SiO<sub>2</sub> (amorphous, surface OH: 4.1 nm⁻²), band of the C-C stretch of CH bonded to two C and Ru (the lower in wavenumber of 2 such; one mode per cell) at the reacting site before the step O-H* + O-Ru(C5H5)* → (O)2Ru* + CpH (earlier: RuCp2 binds at O-H and loses Cp as CpH), lateral cell size 1.5 nm²
functional: r2SCAN+rVV10
remark: not checked against measurements; one small patch, and a learned potential made the glass
infrared intensity (per cell, field normal to the surface): 0.6 km/mol

surface reaction CCHCH<sub>2</sub>CHC* + O* ⟶ CCHCHCHC* + OH* on the Pt(111) slab
functional: rev-vdW-DF2
remark: not checked against measurements
reaction energy (each species adsorbed separately): 0.15 eV

monoclinic zirconia, Zr-site Sn (SnZr), net magnetization 1 μB (q = +1), 0 μB (q = 0)
functional: HISS
mass-weighted displacement ΔQ between the charge states (+1/0): 2.89 amu^½ Å
largest displacement of an atom between the charge states (+1/0): 0.18 Å

rutile germanium dioxide, vacancy–As defect pair (VO–AsGe), charge -1, atom: O with 2 Ge at 1.85 to 1.86 Å and 1 As at 2.01 Å, 2.0 Å from the defect
functional: PBEsol ΔSCF on r2SCAN geometries
remark: such values missed their lab check
core-level O 1s binding-energy shift (relative to the perfect crystal): -0.89 eV

oxidation of the Si–H bond in the silicon cluster model SiH(SiH<sub>3</sub>)<sub>2</sub>–H by aqueous H<sub>2</sub>O<sub>2</sub>, etchant 1 mol dm⁻³, 1 additional explicit solvent water, stepwise oxidation
functional: LC-ωPBE-D3(BJ)/SMD//B3LYP-D4
remark: this method missed its lab check
Gibbs energy of the reactant complex relative to the separated reactants (25 °C): 31.1 kJ/mol
Gibbs energy of the first transition state relative to the separated reactants (Si-O forms, 25 °C): 149.5 kJ/mol
Gibbs energy of the intermediate relative to the separated reactants (adduct, 25 °C): 143.7 kJ/mol
Gibbs energy of the second transition state relative to the separated reactants (H-O forms, Si-H breaks and O-O breaks, 25 °C): 174.5 kJ/mol
Gibbs energy of the product complex relative to the separated reactants (25 °C): -387.0 kJ/mol

gaseous LaCl2(NEt2)⁻, doublet, anion of: dichloro(diethylamido)lanthanum
functional: ωB97X-D3(BJ)
zero-point energy: 3.790 eV

a single Mn adatom on Rh(111) under 3% of biaxial compression
functional: PBEsol
distance to the nearest Rh atom (at its lowest site): 2.45 Å
height above the clean surface's outermost atom (at its lowest site): 1.94 Å
Bader charge (at its lowest site): 0.66 e
magnitude of its Hirshfeld spin moment (at its lowest site): 4.18 μB
energy in the hcp hollow less that in the fcc hollow: -0.026 eV

a-HfO<sub>2</sub> functionalized with OH at 6.7 groups/nm², Cl atom (bonded to Ge, and to Hf of the surface) of intact adsorbed GeCl4, coverage 0.84 × 10¹⁴ cm⁻²
functional: PBEsol ΔSCF on r2SCAN+rVV10 geometries
remark: its lab check passed, but had no case like this; one small patch, and a learned potential made the glass; at best metastable, as a reacted form is lower
core-level Cl 2p3/2 binding energy (from the vacuum level of the adsorbate-free surface, calibrated to one measured line): 203.09 eV

gallium zinc oxide (amorphous, 5 Ga per 1 Zn), Ga atom (with a share of the trapped electrons; neighbours O at 1.88, 1.94 and 2.08 Å; nearest metal Ga at 2.38 Å; 4.11 Å from the defect) at interstitial H (charge -1; as a hydroxyl; nearest metals Ga at 2.4 Å, Ga at 2.5 Å, Ga at 2.9 Å, Ga at 3.0 Å and Ga at 3.2 Å)
functional: HSE06 ΔSCF on r2SCAN geometries
remark: not checked against measurements; a learned potential made the glass; metals trap two of the electrons; includes a lasting rearrangement of the glass; without the cell's charged background, about 0.2 eV higher per unit of positive charge
core-level Ga 2p binding-energy shift (relative to its element's mean in the defect-free film): -0.53 eV

sulfur on the oxygen site near the a-HfO<sub>2</sub>/1L-WS<sub>2</sub> interface, distance to interface 1 = 1.3 Å, in a-HfO<sub>2</sub>, Hf coordination number 3
functional: TASK
remark: one site in one model; a metastable level in HSE06; includes a wider rearrangement of the stack; the same calculation in HSE06 missed its lab check
transition level above valence band of monolayer WS2 (+2/+1): 0.61 eV

amorphous Si<sub>2</sub>N<sub>2</sub>O surface with 1.7 NH<sub>2</sub>/nm², 3.4 OH/nm² and 3.4 NH/nm², etch step (*N)(*O)2Si(OH) + H2O(g) → (*O)2Si(OH)2 + *NH (H2O breaking the Si-N back bond, with a neighbouring group of the surface as the proton's relay), Si center with bond distances of 1.62, 1.63 and 1.63 Å to O and 1.71 Å to N before reaction, 1.71 Å bond cleaved, 1.18 nm² simulation cell
functional: transition-state theory on HSE06-D3(BJ)//r2SCAN+rVV10
remark: r2SCAN+rVV10 missed its lab check on barriers; a higher saddle may lie on the way; a lower path may exist; its edge-sharing tetrahedra may be unusually reactive; one patch of a glass that a learned potential made; one site of one small amorphous model; the surface is metastable, as it has a lower form
log10 of the rate of crossing the barrier in s⁻¹ (from the gas at 1 Torr, per free site, 250 °C): -3.3
log10 of the rate of crossing the barrier in s⁻¹ (from the gas at 1 Torr, per free site, 600 °C): -1.5
log10 of the rate constant of crossing the barrier in s⁻¹ (from the adsorbed state, 25 °C): -9.9
log10 of the rate constant of crossing the barrier in s⁻¹ (from the adsorbed state, 250 °C): -0.4
log10 of the rate constant of crossing the barrier in s⁻¹ (from the adsorbed state, 600 °C): 4.6

interstitial-type O defect near the boundary of non-crystalline HfO<sub>2</sub> on non-crystalline Al<sub>2</sub>O<sub>3</sub>, 4.9 Å into amorphous Al<sub>2</sub>O<sub>3</sub> from interface 1, bonded to 2 Al + 1 O at charge 0 and to 3 Al at charge -2, E<sub>F</sub> at the VBM of amorphous HfO<sub>2</sub>, relative to O<sub>2</sub> molecules
functional: HSE06
remark: one site in one model; not converged with the cell's size; not checked against measurements
formation energy (charge 0): 1.03 eV

InAs (F-43m), in compression along [100], other stresses relaxed
functional: r²SCAN
distance between the In-As neighbours that the load stretches most (at 22% compressive strain): 2.642 Å
distance between the In-As neighbours that the load stretches most (at 24% compressive strain): 2.646 Å
distance between the In-As neighbours that the load stretches most (at 26% compressive strain): 2.651 Å
distance between the In-As neighbours that the load stretches most (at 28% compressive strain): 2.655 Å
distance between the In-As neighbours that the load stretches most (at 30% compressive strain): 2.661 Å

RuAl(110) (clean surface), C atom (bonded to 3 H and Si; one of 3 alike) of intact adsorbed SiMe3(NMe2), coverage 1.00 × 10¹⁴ cm⁻²
functional: RPBE ΔSCF on r2SCAN+rVV10 geometries
remark: not checked against measurements; the hole is probably overscreened in this small cell; a charge-transfer final state, so the main line may lie higher
core-level C 1s binding-energy shift (relative to C bonded to 3 H and Si in gaseous SiMe3(NMe2), after adding the adsorbate-free surface's work function): 0.02 eV

Mo(110) (clean surface), I atom (bonded to 3 Mo of the surface) of reacted TiI4 (split into I3Ti (on Mo) and I (on Mo)), coverage 0.89 × 10¹⁴ cm⁻²
functional: RPBE ΔSCF on r2SCAN+rVV10 geometries
remark: its lab check passed, but had no case like this; other products may be lower
core-level I 3d5/2 binding energy (from the Fermi level, calibrated to one measured line): 620.23 eV

wurtzite GaN (P63mc), interstitial Fe, charge +2, 4 unpaired electrons
functional: PBEsol
on-site force constant of Fe (softest direction): 10.6 eV/Å²
on-site force constant of Fe (intermediate direction): 18.7 eV/Å²
on-site force constant of Fe (stiffest direction): 18.7 eV/Å²

unmodified iridium (111), ordered monolayer of the sulfonic acid C12H26O3S (R-SO3H → RSO3* + ½ H2, R = dodecyl), packing density 3.93 molecules/nm², 1 per supercell
functional: BEEF-vdW on rev-vdW-DF2 geometries
remark: this kind of calculation missed its lab check; such changes were mostly too negative
change in work function on coating: -0.26 eV

chlorinated α-Al2O3(0001), with 5.1 terminal Cl and 5.1 bridging OH per nm², recoil ejection of OH from the surface, kick along the outward normal to the group OH as a whole, which has 3 O-Al bonds to the surface and whose O lies 2.63 Å below the highest atom, 1.37 nm² cell at 0 K, one trajectory after a recoil of 10.66 eV
functional: r2SCAN molecular dynamics
magnetic moment within the OH's atomic spheres (at 4.97 fs): 0.00 μB
magnetic moment within the OH's atomic spheres (at 10.11 fs): 0.00 μB
magnetic moment within the OH's atomic spheres (at 16.09 fs): 0.00 μB
magnetic moment within the OH's atomic spheres (at 24.46 fs): 0.35 μB
magnetic moment within the OH's atomic spheres (at 36.46 fs): 0.71 μB
magnetic moment within the OH's atomic spheres (at 49.96 fs): 0.76 μB

Ru(chd) adsorbed on Ru(10-15) precovered with 13.3 O per nm², 1.35 nm² cell, chd: 1,3-cyclohexadiene
functional: rev-vdW-DF2
remark: this method missed its lab check on clean surfaces; the layer rearranges into a higher form than its reference, and a lower one may exist; the search may have missed a lower arrangement of the layer; it binds differently on the clean surface
change in adsorption energy from the clean surface (positive if weaker): 1.57 eV

bare CoSi2(111), ending in a Si-Co-Si trilayer, ordered monolayer of the amine C18H39N (R-NH2 → RNH2*, R = octadecyl), packing density 4.1 molecules/nm², 2 per supercell
functional: r2SCAN+rVV10 on rev-vdW-DF2 geometries
remark: this kind of calculation missed its lab check; such changes were mostly too negative; not every molecule is bonded to the surface
change in work function on coating: -2.52 eV

interstitial Ti in amorphous HfSiO<sub>4</sub>, E<sub>F</sub> = E<sub>g</sub>/2 above the VBM
functional: PBEsol on r2SCAN geometries
remark: not checked against measurements; a learned potential made the glass
most stable charge state: 3 e

Mo3Al (Pm-3n), Y migration by the vacancy mechanism, on Mo's site, paired with a vacancy of Mo
functional: optB86b-vdW on r2SCAN geometries
remark: not checked against measurements
solute-vacancy binding energy (positive if they attract): 1.60 eV

indium gallium oxide (amorphous, 1 In per 1 Ga), Ga atom (neighbours O at 1.86, 1.90, 1.99 and 2.11 Å; nearest metal Ga at 2.92 Å; 1.92 Å from the defect) with the most spin in its sphere at an O vacancy with one H 3.1 Å away (charge 0; as H on metal; the missing O was bonded to 1 In and 2 Ga; the metals nearest to the vacant site are Ga at 1.9 Å, Ga at 2.2 Å, In at 2.2 Å, Ga at 2.6 Å and Ga at 3.5 Å)
functional: r²SCAN
remark: not checked against measurements; a learned potential made the glass; it may ionize in a larger cell; this method's Ga and In couplings were 30 to 70% too small in two measured radicals; the isotropic part lacks core polarization; this form is never the stable one in HSE06
isotropic ⁶⁹Ga hyperfine coupling: 1880 MHz
principal ⁶⁹Ga hyperfine value (smallest in size): 1823 MHz
principal ⁶⁹Ga hyperfine value (middle in size): 1826 MHz
principal ⁶⁹Ga hyperfine value (largest in size): 1990 MHz

beta-silicon nitride, C in an interstitial position (C<sub>i</sub>), q = -2, defect density 1×10²⁰ cm⁻³, without phonon-carrier scattering
functional: PBEsol (partly with r2SCAN force constants) + T-matrix and Boltzmann transport
remark: the same calculation in r2SCAN missed its lab check on dopants that give free carriers; the defect's scattering is probably a little low; this method makes the pure crystal's conductivity far too high
mean phonon-defect scattering rate from the force-constant change alone (2 THz): 2.2 ns⁻¹
mean phonon-defect scattering rate from the force-constant change alone (3 THz): 19 ns⁻¹
mean phonon-defect scattering rate from the force-constant change alone (4 THz): 33 ns⁻¹
mean phonon-defect scattering rate from the force-constant change alone (6 THz): 110 ns⁻¹
mean phonon-defect scattering rate from the force-constant change alone (8 THz): 140 ns⁻¹
mean phonon-defect scattering rate from the force-constant change alone (12 THz): 140 ns⁻¹